First-principles data

At the r²SCAN level, Mn5Ga3 (#123) shows a calculated band gap of 0.00 eV.
According to HSE06+D3, ScNbF7 (#4) has a volume of 12.6 Å³ per atom.
According to r2SCAN+U, YCoMnF7 (#62) has a volume of 12.7 Å³ per atom.
At the r²SCAN level, Al2Ge (#115) shows a volume of 22.5 Å³ per atom.
At the r2SCAN+rVV10 level, Y2MoO5(O2) (#4) shows a calculated least direct gap of 2.25 eV.
According to r2SCAN+rVV10, WZn3As4 (#215) has a magnetic moment of 0.00 μB per atom.
At the r2SCAN+rVV10 level, Hg2O (Cmcm) shows a density of 12.02 g/cm³ and a cohesive energy of 1.68 eV/atom.
According to r²SCAN, ZrNbSi2 (Amm2) has a calculated band gap of 0.00 eV.
At the r2SCAN+rVV10 level, PtMoO5 (#14) shows a density of 8.01 g/cm³, an energy above competing phases of 45 meV/atom and a cohesive energy of 5.21 eV/atom.
According to r2SCAN+rVV10, an epsilon-indium monoselenide(11-24) slab has a surface energy of 0.71 J/m².
At the r²SCAN level, orthorhombic dicobalt silicide shows a magnetic moment of 0.51 μB per atom.
At the r²SCAN level, Mn4Ir3Ga (#119) shows a volume of 13.9 Å³ per atom.
At the r2SCAN+rVV10 level, RuSiO5 (#129) shows a magnetic moment of 0.00 μB per atom.
At the r²SCAN level, a ZrTiVMn3(01-11) slab (#164) shows a surface energy of 2.06 J/m².
According to r²SCAN, Nb6Si (#166) has a magnetic moment of 0.00 μB per atom.
At the r2SCAN+rVV10 level, Mg2CoSe3 (#166) (remark: the magnetic order is undecided) shows a magnetic moment of 0.00 μB per atom.
According to r2SCAN+rVV10, BiGaO2 (#194) has a density of 9.25 g/cm³, an energy above competing phases of 285 meV/atom, a cohesive energy of 4.17 eV/atom and a states at Fermi level of 0.15 per eV per atom.
According to r2SCAN+U, Fe6AlTi4O16(AsO4) (#5) has a calculated least direct gap of 1.07 eV.
According to r²SCAN, Zn2MoO5 (#5) has a formation energy of -1.84 eV per atom.
At the r²SCAN level, CsMgH3 (#166) shows a volume of 16.6 Å³ per atom.
According to r²SCAN, Ca2WAl (Pmma) has a formation energy of -0.08 eV per atom.
At the r2SCAN+rVV10 level, IrSbTe4 (#2) shows a calculated band gap of 0.00 eV.
At the r2SCAN+rVV10 level, Ta3Al3Bi4 (#8) shows a formation energy of -0.10 eV per atom.
At the r2SCAN+U level, CuFe3O5 (#189) shows a magnetic moment of 0.00 μB per atom.
At the r²SCAN level, Sr2O(SO4) (C2/m) shows a density of 3.87 g/cm³ and a cohesive energy of 5.08 eV/atom.
According to r²SCAN, strontium carbide-II has a shear modulus of 16 GPa and a Young's modulus of 43 GPa.
At the PBEsol+DMFT at 600 K with a fixed double counting, paramagnetic level, MgCo2P2 (#139) (double counting: fixed, bands: pbesol, kelvin: 600) shows a paramagnet's gap by DMFT of 0.0 eV, a mass enhancement by DMFT of 1.36, an electronic heat capacity coefficient γ by DMFT, per formula unit of 7.7 mJ/(mol K²), a paramagnet's largest lasting local moment along one axis by DMFT of 0.19 μB and a largest instantaneous local moment along one axis by DMFT of 1.34 μB.
According to r2SCAN+rVV10, calcium magnesium oxide (#166) has a formation energy of -3.06 eV per atom.
At the r²SCAN level, Ti4CoIr (#31) shows a volume of 15.7 Å³ per atom.
At the G0W0@HSE06 with spin-orbit coupling level, half-Heusler LiInSn shows an inversion energy by G0W0 (negative if inverted) of -0.04 eV, a margin of the class by G0W0 of 0.04 eV and a lasting inversion energy by G0W0 of -0.04 eV.
According to r2SCAN+U, Fe2O(O2)2 (I422) has a magnetic moment of 0.00 μB per atom.
According to r²SCAN, a Cs2IF(11-26) slab (#166) has a surface energy of 0.12 J/m².